{"compound": "wurtzite GaN", "space_group": "P63mc", "system": "Sc on Ga's site next to interstitial N, charge +1, spin 1, about Cs symmetry, nucleus: Ga with 4 N at 1.90 to 1.93 Å, 1.93 Å from the atom with the most spin", "method": "HSE06", "remark": "the isotropic part lacks core polarization", "principal ⁶⁹Ga hyperfine value (smallest in size) [MHz]": 25.4, "principal ⁶⁹Ga hyperfine value (middle in size) [MHz]": 26.0, "principal ⁶⁹Ga hyperfine value (largest in size) [MHz]": 66.8}
{"compound": "monoclinic gallium(III) oxide", "system": "Ag substituting for Ga (AgGa), charge -1, spin 1/2, on the Ga site with 6 O at a mean 2.00 Å, about C1 symmetry, nucleus: Ga with 6 O at 1.90 to 2.09 Å, 3.08 Å from the atom with the most spin", "method": "HSE06", "remark": "the isotropic part lacks core polarization", "principal ⁶⁹Ga hyperfine value (smallest in size) [MHz]": -13.6, "principal ⁶⁹Ga hyperfine value (middle in size) [MHz]": -14.3, "principal ⁶⁹Ga hyperfine value (largest in size) [MHz]": -14.9}